- CsRb2At3 [P-3m1], +1% biaxial strain in the (0001) plane, other dimensions held: AM05 computed smallest direct gap 3.074 eV
- antiperovskite Sr3PbO [Pm-3m]: rSCAN computed band gap 0.0 eV
- CoCu5 [Cmmm], on the lattice of PdCu5: EAM (force field) (remark: without LO-TO splitting) highest zone-center phonon 252 cm⁻¹
- Sc2Y [I4/mmm]: PET-OMAD-S (machine-learned potential) (remark: without LO-TO splitting) highest zone-center phonon 182 cm⁻¹
- La2Co3AgSi4 [C222]: r2SCAN mean distance from Co to its 4 nearest neighbours 2.352 Å
- CsRbZnTe [F-43m]: WC computed band gap 1.7 eV
- rock-salt BaTe [Fm-3m], at 1 GPa: B3PW91 computed band gap 2.3 eV
- CaMgPO4F [C2/c]: r2SCAN lowest optical phonon at the zone centre (negative if imaginary) 36.89 cm⁻¹, mean electronic relative permittivity 2.623, long-wavelength refractive index (mean over directions) 1.619; vs experiment: refractive index 1.594 (isokite, at 589 nm, monoclinic)